DFT results

## InGaZnO4 in the amorphous phase, Zn atom (bonded to 5 O at 1.96 to 2.38 Å), sample 6, generated by quenching, no defect introduced
r²SCAN results
remark: such values missed their lab check; a learned potential made the glass
quadrupole coupling C_Q of ⁶⁷Zn: -18.5 MHz
field-gradient asymmetry η: 0.87